Calculated properties

substitutional Cl at the Σ5(210)[001] symmetric tilt grain boundary in fcc Cu (GB coverage: 1 Cl/(0.14 nm²), loading: tension along the GB normal, T: 0 K, lateral lattice: fixed, bicrystal: 30 sites, min. width: 3.6 Å, GB spacing: 12 Å) was studied in r²SCAN (remark: not checked against measurements; the boundary with Cl gave way in part first, so it may depend much on the loading steps), where its ideal tensile strength change Δσ_max/σ_max(clean GB) equals -48.3 %.